DFT results

Formula	Symmetry	Case	Method	Remark	Substitution energy [eV]
PbSb₂Te₄	-	Al at the Pb position in a sheet, 1/4 substitution	GGA-PBEsol	-	0.59
ordered Sb₂S₀.₅Te₂.₅	P1	Br at the Te position (site 3 of 5), 1/15 substitution	DFT-LDA	doubtful	-0.57
carbon	Fd3̄m	substitutional Li dopant, 1/54 substitution	PET-OMat-S+D3(BJ) (machine-learned potential)	-	7.13
ordered In₀.₅Al₀.₅P₀.₅As₀.₅	P3m1	Si at the Al position (site 1 of 3), 1/9 substitution	PBE+D3	doubtful: it includes the strain energy of another functional's geometry	1.51
WSSe	P6̄m2	Sb at the W position (next to 6 Se), 1/12 substitution	PET-OMat-S+D3(BJ) (machine-learned potential)	-	4.45
ordered InP₀.₂As₀.₈	Cm	Ge at the As position (site 1 of 4), 1/12 substitution	MACE-MPA-0 (machine-learned potential)	-	0.80
lithium iodate	P3	Si at the I position, 1/6 substitution	GGA-PBEsol	-	-3.55
ordered CdS₀.₅Se₀.₅	R3m	Al at the Cd position (next to 1 S and 3 Se), -3% (0001) biaxial strain ({111} of the parent cubic lattice), 1 out of 14 replaced	MACE-MPA-0 (machine-learned potential)	-	-0.72